Relaxed structures from a DFT study of Ti on Al's site at the threading edge (a-type) dislocation in AlN (P63mc)

They can include metastable forms and reference structures, such as a clean host or a free molecule. Learned potentials proposed many of the starting structures, and made any amorphous part.

The defect in the dipole's cell (Al339N340Ti, net moment 1 μB), relaxed in r2SCAN:
680
Lattice="26.4386 0 -0.0002 1.6211 26.9622 -0.0001 0 0 9.9566" pbc="T T T"
Al 20.939 19.045 0.001
Al 23.448 19.022 0.004
Al 20.38 21.891 0.013
Al 23.942 21.865 0.008
N 8.981 9.056 1.821
N 22.189 16.233 1.841
N 18.921 0.209 1.899
N 22.187 0.182 1.898
N 15.627 0.345 1.9
N 25.478 0.265 1.898
N 2.363 0.425 1.898
N 12.304 0.542 1.901
N 5.694 0.59 1.9
N 8.999 0.651 1.902
N 20.569 2.834 1.895
N 23.807 2.847 1.895
N 0.638 2.943 1.897
N 17.326 2.906 1.897
N 3.956 3.103 1.899
N 14.037 3.061 1.899
N 7.323 3.301 1.902
N 10.682 3.278 1.902
N 19.007 5.524 1.892
N 22.189 5.489 1.891
N 25.379 5.534 1.892
N 15.804 5.636 1.897
N 2.166 5.655 1.898
N 12.53 5.84 1.905
N 5.463 5.869 1.906
N 8.984 6.242 1.932
N 20.658 8.192 1.883
N 23.724 8.193 1.883
N 17.614 8.285 1.883
N 26.777 8.29 1.883
N 3.334 8.476 1.88
N 14.625 8.462 1.881
N 11.751 8.733 1.858
N 6.204 8.76 1.856
N 22.191 10.886 1.873
N 19.209 10.955 1.875
N 25.175 10.953 1.875
N 1.68 11.142 1.877
N 16.27 11.141 1.878
N 4.583 11.384 1.872
N 13.367 11.372 1.872
N 7.483 11.622 1.857
N 10.477 11.616 1.858
N 20.716 13.609 1.864
N 23.664 13.603 1.864
N 17.807 13.817 1.875
N 26.577 13.808 1.874
N 3.048 14.042 1.876
N 14.898 14.042 1.876
N 5.98 14.241 1.872
N 11.972 14.239 1.872
N 8.978 14.31 1.868
N 19.332 16.474 1.867
N 25.048 16.454 1.865
N 1.506 16.706 1.877
N 16.434 16.718 1.877
N 4.456 16.89 1.875
N 13.49 16.896 1.875
N 7.461 16.987 1.883
N 10.489 16.989 1.883
N 20.906 19.133 1.855
N 23.478 19.117 1.855
N 18.077 19.376 1.876
N 26.295 19.353 1.875
N 2.83 19.523 1.882
N 15.106 19.543 1.882
N 5.884 19.634 1.884
N 12.061 19.645 1.884
N 8.974 19.695 1.94
N 23.931 21.835 1.906
N 20.401 21.857 1.905
N 27.316 22.049 1.898
N 17.036 22.089 1.899
N 4.149 22.212 1.893
N 13.785 22.248 1.893
N 7.37 22.317 1.898
N 10.579 22.331 1.899
N 22.169 24.474 1.903
N 25.493 24.543 1.902
N 18.847 24.589 1.903
N 2.395 24.719 1.898
N 15.52 24.791 1.899
N 5.699 24.881 1.898
N 12.24 24.935 1.9
N 8.977 24.962 1.897
Al 22.187 20.661 2.373
Al 18.935 2.016 2.475
Al 22.189 1.987 2.475
Al 25.458 2.065 2.476
Al 2.326 2.22 2.477
Al 15.655 2.15 2.475
Al 5.667 2.395 2.477
Al 12.331 2.351 2.477
Al 8.999 2.468 2.476
Al 20.59 4.632 2.477
Al 23.792 4.644 2.477
Al 0.577 4.736 2.478
Al 17.382 4.704 2.477
Al 3.852 4.893 2.48
Al 14.132 4.857 2.48
Al 7.223 5.097 2.497
Al 10.79 5.071 2.502
Al 19.105 7.32 2.48
Al 22.191 7.284 2.479
Al 25.282 7.329 2.48
Al 1.908 7.447 2.482
Al 16.051 7.43 2.482
Al 4.901 7.634 2.484
Al 13.062 7.612 2.484
Al 7.717 7.938 2.493
Al 10.229 7.915 2.49
Al 20.681 9.981 2.478
Al 23.701 9.982 2.478
Al 17.685 10.08 2.479
Al 26.703 10.084 2.479
Al 3.214 10.274 2.478
Al 14.74 10.264 2.478
Al 6.113 10.534 2.474
Al 11.84 10.514 2.473
Al 8.978 10.756 2.472
Al 19.209 12.738 2.476
Al 22.189 12.662 2.475
Al 25.172 12.734 2.476
Al 1.663 12.938 2.475
Al 16.285 12.94 2.475
Al 4.573 13.171 2.476
Al 13.376 13.163 2.475
Al 7.495 13.374 2.477
Al 10.459 13.369 2.477
Al 20.702 15.371 2.472
Al 23.673 15.364 2.472
Al 17.812 15.61 2.474
Al 26.569 15.597 2.474
Al 3.036 15.836 2.475
Al 14.908 15.839 2.475
Al 5.981 16.018 2.478
Al 11.968 16.017 2.477
Al 8.976 16.082 2.477
Al 22.187 17.962 2.453
Al 24.956 18.235 2.467
Al 19.42 18.261 2.467
Al 1.397 18.499 2.476
Al 16.538 18.514 2.476
Al 4.387 18.675 2.475
Al 13.555 18.682 2.475
Al 7.442 18.777 2.481
Al 10.506 18.779 2.48
Al 18.629 21.114 2.452
Al 25.716 21.084 2.45
Al 2.569 21.295 2.468
Al 15.357 21.319 2.469
Al 5.788 21.419 2.472
Al 12.158 21.432 2.472
Al 8.976 21.475 2.492
Al 23.843 23.636 2.464
Al 20.489 23.657 2.464
Al 27.207 23.833 2.471
Al 17.136 23.879 2.471
Al 4.084 23.998 2.474
Al 13.847 24.039 2.474
Al 7.353 24.107 2.477
Al 10.601 24.122 2.478
Al 22.17 26.294 2.471
Al 18.872 26.4 2.472
Al 25.467 26.351 2.473
Al 2.355 26.512 2.475
Al 15.551 26.594 2.474
Al 5.678 26.676 2.476
Al 12.254 26.737 2.476
Al 8.977 26.763 2.475
N 7.687 7.843 4.344
N 10.261 7.827 4.344
N 8.977 10.726 4.33
N 20.69 15.341 4.347
N 23.683 15.335 4.347
N 22.186 17.903 4.311
N 19.417 18.225 4.347
N 24.961 18.198 4.345
N 18.934 2.035 4.386
N 22.19 2.007 4.385
N 25.46 2.09 4.385
N 2.328 2.248 4.387
N 15.652 2.173 4.388
N 5.671 2.423 4.392
N 12.324 2.376 4.392
N 8.998 2.491 4.393
N 20.591 4.644 4.38
N 17.386 4.717 4.382
N 23.792 4.658 4.38
N 0.574 4.753 4.382
N 3.847 4.914 4.387
N 14.136 4.874 4.387
N 7.234 5.127 4.395
N 10.769 5.106 4.394
N 19.11 7.317 4.372
N 22.191 7.285 4.372
N 25.277 7.328 4.371
N 1.893 7.439 4.37
N 16.065 7.42 4.37
N 4.869 7.608 4.364
N 13.093 7.585 4.365
N 20.678 9.971 4.366
N 23.703 9.973 4.366
N 17.679 10.064 4.367
N 26.708 10.069 4.366
N 14.735 10.242 4.367
N 3.219 10.254 4.366
N 6.116 10.505 4.354
N 11.836 10.485 4.356
N 22.188 12.646 4.358
N 19.195 12.717 4.361
N 25.185 12.714 4.36
N 1.677 12.916 4.365
N 16.271 12.916 4.365
N 4.587 13.15 4.363
N 13.362 13.141 4.364
N 10.451 13.348 4.353
N 7.501 13.354 4.353
N 17.801 15.586 4.361
N 26.581 15.574 4.36
N 3.046 15.817 4.366
N 14.899 15.819 4.367
N 5.987 16.004 4.362
N 11.962 16.001 4.362
N 8.975 16.069 4.36
N 1.391 18.483 4.369
N 16.544 18.497 4.37
N 4.384 18.67 4.371
N 13.558 18.675 4.37
N 7.439 18.767 4.389
N 10.51 18.769 4.388
N 22.183 20.718 4.421
N 18.64 21.12 4.395
N 25.701 21.092 4.395
N 2.559 21.307 4.387
N 15.366 21.327 4.387
N 5.783 21.431 4.38
N 12.163 21.442 4.38
N 8.977 21.482 4.404
N 20.487 23.684 4.391
N 23.843 23.661 4.391
N 17.134 23.903 4.389
N 27.207 23.86 4.388
N 4.085 24.023 4.387
N 7.356 24.125 4.387
N 10.6 24.138 4.386
N 13.845 24.059 4.387
N 22.169 26.314 4.39
N 18.868 26.424 4.389
N 25.469 26.376 4.388
N 2.358 26.542 4.387
N 15.545 26.62 4.389
N 5.683 26.704 4.389
N 8.979 26.786 4.389
N 12.25 26.759 4.389
Al 12.541 5.847 4.941
Al 5.448 5.877 4.939
Al 8.979 6.299 4.862
Al 8.979 8.997 4.942
Al 18.918 0.232 4.963
Al 22.189 0.206 4.963
Al 25.482 0.294 4.963
Al 15.621 0.371 4.963
Al 2.367 0.456 4.964
Al 5.697 0.615 4.963
Al 12.3 0.566 4.962
Al 8.998 0.672 4.962
Al 17.325 2.926 4.962
Al 20.57 2.853 4.963
Al 23.809 2.869 4.962
Al 0.639 2.968 4.962
Al 3.955 3.131 4.96
Al 14.036 3.085 4.96
Al 7.323 3.327 4.954
Al 10.68 3.306 4.954
Al 19.012 5.533 4.961
Al 22.189 5.5 4.962
Al 25.375 5.546 4.961
Al 15.814 5.644 4.957
Al 2.155 5.667 4.957
Al 20.659 8.189 4.965
Al 23.724 8.191 4.965
Al 17.616 8.277 4.965
Al 26.774 8.284 4.965
Al 14.632 8.446 4.965
Al 3.327 8.461 4.965
Al 6.208 8.724 4.956
Al 11.747 8.698 4.956
Al 19.202 10.941 4.966
Al 22.19 10.875 4.966
Al 25.182 10.939 4.966
Al 1.689 11.123 4.965
Al 16.26 11.121 4.965
Al 13.356 11.348 4.963
Al 4.595 11.361 4.963
Al 7.493 11.594 4.961
Al 10.465 11.586 4.961
Al 20.708 13.588 4.966
Al 23.671 13.583 4.966
Al 17.793 13.795 4.964
Al 26.59 13.786 4.964
Al 3.063 14.021 4.965
Al 14.883 14.02 4.964
Al 5.992 14.222 4.964
Al 11.959 14.219 4.964
Al 8.977 14.294 4.964
Al 22.188 16.202 4.961
Al 19.328 16.444 4.962
Al 25.052 16.424 4.963
Al 1.511 16.685 4.967
Al 16.429 16.696 4.966
Al 4.461 16.875 4.969
Al 13.484 16.879 4.968
Al 7.463 16.97 4.962
Al 10.487 16.972 4.961
Al 20.938 19.044 4.979
Al 23.449 19.022 4.982
Al 18.107 19.348 4.973
Al 26.263 19.326 4.973
Al 2.816 19.514 4.971
Al 15.12 19.531 4.97
Al 5.877 19.635 4.966
Al 12.069 19.644 4.965
Al 8.975 19.679 4.98
Al 20.38 21.891 4.991
Al 23.943 21.864 4.986
Al 17.039 22.106 4.969
Al 27.31 22.07 4.969
Al 4.145 22.229 4.968
Al 7.366 22.328 4.966
Al 10.585 22.339 4.966
Al 13.789 22.26 4.967
Al 22.169 24.497 4.965
Al 18.841 24.615 4.965
Al 25.497 24.57 4.965
Al 2.396 24.747 4.966
Al 15.517 24.814 4.965
Al 5.702 24.904 4.966
Al 8.978 24.981 4.967
Al 12.237 24.953 4.965
N 11.751 8.733 6.836
N 6.204 8.76 6.834
N 8.981 9.056 6.799
N 4.583 11.383 6.849
N 13.368 11.371 6.85
N 7.482 11.621 6.835
N 10.477 11.614 6.836
N 20.716 13.609 6.843
N 23.664 13.603 6.842
N 5.979 14.239 6.847
N 11.973 14.237 6.847
N 8.978 14.307 6.848
N 22.189 16.233 6.819
N 19.332 16.474 6.845
N 25.048 16.454 6.844
N 7.461 16.972 6.844
N 10.489 16.974 6.844
N 20.906 19.133 6.833
N 23.478 19.117 6.833
N 18.921 0.209 6.877
N 22.187 0.182 6.877
N 15.627 0.345 6.878
N 25.478 0.265 6.877
N 2.363 0.425 6.876
N 12.305 0.542 6.878
N 5.695 0.589 6.879
N 8.999 0.65 6.88
N 20.569 2.834 6.873
N 23.807 2.848 6.873
N 0.638 2.943 6.875
N 17.326 2.906 6.875
N 3.956 3.103 6.877
N 14.037 3.061 6.877
N 7.323 3.301 6.88
N 10.682 3.278 6.88
N 19.007 5.524 6.871
N 22.189 5.49 6.869
N 25.379 5.534 6.871
N 15.804 5.636 6.876
N 2.166 5.655 6.876
N 12.53 5.84 6.884
N 5.463 5.868 6.884
N 8.984 6.241 6.91
N 20.658 8.192 6.861
N 23.724 8.193 6.861
N 17.614 8.285 6.861
N 26.777 8.29 6.861
N 3.334 8.476 6.858
N 14.625 8.462 6.859
N 22.191 10.886 6.852
N 19.209 10.955 6.853
N 25.175 10.953 6.853
N 1.679 11.142 6.856
N 16.27 11.141 6.856
N 17.807 13.817 6.853
N 26.577 13.808 6.852
N 3.048 14.042 6.854
N 14.898 14.042 6.854
N 1.506 16.706 6.855
N 16.434 16.718 6.856
N 4.457 16.891 6.857
N 13.489 16.896 6.857
N 18.077 19.376 6.853
N 26.295 19.353 6.852
N 2.828 19.523 6.857
N 15.108 19.543 6.858
N 5.876 19.639 6.853
N 8.974 19.682 6.912
N 12.069 19.65 6.853
N 23.931 21.835 6.884
N 20.401 21.857 6.883
N 27.315 22.049 6.876
N 17.036 22.089 6.877
N 4.149 22.212 6.873
N 13.785 22.248 6.873
N 7.363 22.317 6.867
N 10.587 22.331 6.866
N 22.169 24.474 6.881
N 25.493 24.543 6.88
N 18.847 24.589 6.881
N 2.394 24.719 6.876
N 15.52 24.791 6.877
N 5.699 24.881 6.874
N 12.24 24.935 6.875
N 8.977 24.959 6.879
Al 8.978 10.755 7.45
Al 22.187 17.962 7.431
Al 24.956 18.235 7.445
Al 19.421 18.261 7.445
Al 7.414 18.75 7.433
Al 10.535 18.753 7.433
Al 22.187 20.661 7.351
Al 18.63 21.114 7.429
Al 25.716 21.084 7.428
Al 2.568 21.295 7.445
Al 15.358 21.318 7.446
Al 8.977 21.502 7.431
Al 23.843 23.636 7.443
Al 20.489 23.657 7.442
Al 27.207 23.833 7.449
Al 17.136 23.879 7.449
Al 22.17 26.294 7.45
Al 18.935 2.016 7.453
Al 22.189 1.987 7.453
Al 25.458 2.065 7.454
Al 2.325 2.22 7.455
Al 15.656 2.15 7.454
Al 5.667 2.395 7.455
Al 12.331 2.351 7.455
Al 8.999 2.468 7.455
Al 20.59 4.632 7.455
Al 23.792 4.644 7.455
Al 0.577 4.736 7.456
Al 17.382 4.704 7.456
Al 3.852 4.893 7.459
Al 14.133 4.857 7.458
Al 7.223 5.097 7.476
Al 10.79 5.071 7.481
Al 19.105 7.32 7.458
Al 22.191 7.284 7.457
Al 25.282 7.329 7.458
Al 1.908 7.447 7.461
Al 16.051 7.43 7.46
Al 4.901 7.634 7.462
Al 13.062 7.612 7.462
Al 7.717 7.937 7.471
Al 10.229 7.915 7.468
Al 20.681 9.981 7.456
Al 23.701 9.982 7.456
Al 17.685 10.08 7.457
Al 26.703 10.084 7.457
Al 3.214 10.274 7.456
Al 14.74 10.263 7.455
Al 6.112 10.534 7.452
Al 11.84 10.514 7.451
Al 19.209 12.738 7.454
Al 22.189 12.662 7.453
Al 25.172 12.734 7.454
Al 1.662 12.938 7.454
Al 16.285 12.94 7.454
Al 4.573 13.17 7.453
Al 13.376 13.162 7.452
Al 7.494 13.372 7.455
Al 10.46 13.367 7.454
Al 20.702 15.371 7.45
Al 23.673 15.364 7.45
Al 17.812 15.61 7.452
Al 26.569 15.597 7.452
Al 3.036 15.835 7.454
Al 14.909 15.838 7.454
Al 5.981 16.012 7.455
Al 11.968 16.011 7.455
Al 8.976 16.079 7.455
Al 1.397 18.499 7.454
Al 16.539 18.514 7.454
Al 4.384 18.677 7.454
Al 13.558 18.684 7.455
Al 5.787 21.418 7.451
Al 12.159 21.431 7.451
Al 4.083 23.999 7.451
Al 13.847 24.04 7.452
Al 7.35 24.107 7.454
Al 10.604 24.122 7.454
Al 18.872 26.4 7.45
Al 25.467 26.351 7.451
Al 2.355 26.512 7.453
Al 15.551 26.594 7.452
Al 5.678 26.676 7.453
Al 12.254 26.737 7.452
Al 8.977 26.763 7.454
N 19.11 7.316 9.35
N 25.277 7.328 9.35
N 1.893 7.438 9.348
N 16.066 7.419 9.349
N 4.868 7.608 9.342
N 13.093 7.585 9.343
N 7.687 7.842 9.322
N 10.261 7.826 9.322
N 20.679 9.971 9.344
N 23.703 9.972 9.344
N 17.679 10.063 9.345
N 26.708 10.069 9.344
N 14.736 10.24 9.345
N 3.217 10.252 9.344
N 6.116 10.503 9.333
N 11.836 10.483 9.334
N 8.977 10.724 9.308
N 22.188 12.646 9.337
N 19.196 12.717 9.339
N 25.184 12.714 9.338
N 1.676 12.916 9.343
N 16.272 12.916 9.344
N 4.583 13.144 9.34
N 13.366 13.135 9.341
N 7.5 13.349 9.331
N 10.452 13.344 9.331
N 20.691 15.341 9.325
N 23.683 15.335 9.325
N 17.802 15.586 9.34
N 26.579 15.573 9.339
N 3.041 15.815 9.344
N 14.903 15.817 9.345
N 5.977 15.982 9.341
N 11.971 15.98 9.341
N 8.976 16.064 9.343
N 22.186 17.902 9.289
N 19.419 18.225 9.325
N 24.959 18.198 9.323
N 1.385 18.483 9.347
N 16.551 18.497 9.348
N 4.365 18.668 9.35
N 7.349 18.689 9.312
N 10.599 18.693 9.312
N 13.577 18.674 9.35
N 8.979 21.618 9.337
N 18.934 2.035 9.364
N 22.19 2.007 9.363
N 25.459 2.09 9.363
N 15.652 2.174 9.366
N 2.326 2.251 9.365
N 5.67 2.424 9.37
N 12.326 2.379 9.37
N 8.999 2.493 9.371
N 20.591 4.644 9.359
N 17.386 4.717 9.361
N 23.791 4.658 9.358
N 0.573 4.754 9.36
N 3.847 4.915 9.365
N 14.136 4.875 9.366
N 7.234 5.127 9.373
N 10.77 5.106 9.372
N 22.191 7.285 9.35
N 22.183 20.718 9.399
N 18.642 21.121 9.373
N 25.7 21.092 9.373
N 2.557 21.307 9.365
N 15.368 21.327 9.365
N 5.787 21.427 9.364
N 12.16 21.438 9.363
N 20.488 23.684 9.369
N 23.842 23.661 9.369
N 17.135 23.903 9.367
N 27.206 23.86 9.366
N 4.084 24.024 9.365
N 7.342 24.148 9.364
N 13.847 24.06 9.365
N 10.614 24.161 9.364
N 22.169 26.314 9.368
N 18.869 26.424 9.368
N 25.469 26.376 9.367
N 2.357 26.543 9.365
N 15.546 26.62 9.368
N 5.678 26.711 9.366
N 8.979 26.791 9.367
N 12.254 26.767 9.367
Al 8.979 6.299 9.84
Ti 8.971 19.718 9.836
Al 18.918 0.232 9.941
Al 22.189 0.206 9.941
Al 25.481 0.295 9.941
Al 15.622 0.372 9.941
Al 2.364 0.46 9.942
Al 5.695 0.618 9.94
Al 12.302 0.57 9.94
Al 8.999 0.674 9.939
Al 17.325 2.926 9.94
Al 20.57 2.853 9.941
Al 23.808 2.869 9.941
Al 0.637 2.969 9.94
Al 3.955 3.131 9.938
Al 14.037 3.086 9.938
Al 7.323 3.327 9.932
Al 10.681 3.307 9.932
Al 19.012 5.533 9.94
Al 22.189 5.5 9.94
Al 25.375 5.546 9.939
Al 15.815 5.644 9.936
Al 2.155 5.667 9.935
Al 12.541 5.847 9.919
Al 5.447 5.877 9.918
Al 20.659 8.189 9.943
Al 23.724 8.191 9.943
Al 17.617 8.277 9.943
Al 26.774 8.284 9.943
Al 14.632 8.445 9.943
Al 3.326 8.46 9.943
Al 6.208 8.723 9.934
Al 11.748 8.697 9.934
Al 8.979 8.996 9.921
Al 19.202 10.941 9.945
Al 22.19 10.875 9.945
Al 25.182 10.939 9.945
Al 1.689 11.123 9.943
Al 16.261 11.12 9.943
Al 13.357 11.345 9.942
Al 4.594 11.358 9.942
Al 7.493 11.59 9.94
Al 10.465 11.583 9.94
Al 20.708 13.588 9.944
Al 23.671 13.583 9.944
Al 17.794 13.795 9.942
Al 26.589 13.786 9.942
Al 3.061 14.019 9.942
Al 14.885 14.018 9.942
Al 5.988 14.21 9.945
Al 11.963 14.207 9.945
Al 8.977 14.287 9.941
Al 22.188 16.202 9.94
Al 19.329 16.444 9.941
Al 25.051 16.424 9.941
Al 1.509 16.685 9.945
Al 16.431 16.696 9.944
Al 4.459 16.872 9.944
Al 13.486 16.876 9.943
Al 12.085 19.631 9.95
Al 17.04 22.107 9.948
Al 27.309 22.07 9.948
Al 4.144 22.228 9.946
Al 13.791 22.26 9.945
Al 22.169 24.497 9.943
Al 18.841 24.615 9.944
Al 25.496 24.57 9.944
Al 2.395 24.748 9.944
Al 15.518 24.815 9.943
Al 5.694 24.916 9.946
Al 8.978 24.987 9.942
Al 12.245 24.964 9.945
Al 7.447 16.943 9.953
Al 10.502 16.946 9.953
Al 18.11 19.349 9.952
Al 26.26 19.326 9.952
Al 2.806 19.514 9.951
Al 15.129 19.531 9.951
Al 5.859 19.621 9.95
Al 7.35 22.362 9.954
Al 10.602 22.374 9.954
